Simulation summary

rhombohedral YAl3C3 (R3m, #160) | DFT (r2SCAN) | incompressibility 164 GPa
tetragonal InAlSi2Te6 (I4/mcm, #140), H interstitial (H_i) | the study of a defect (r2SCAN+rVV10, against HSE06's band edges) | defect formation energy for a midgap Fermi level, minimized over the allowed atomic chemical potentials 1.79 eV
tetragonal Pb2BiO2I2F (P4/nmm, #129) | r2SCAN+rVV10 | net magnetic moment μ 0.00 μB per atom
monoclinic In3AsP2 (Cc, #9) | r2SCAN+rVV10 | shear modulus G 32 GPa | Young's modulus 83 GPa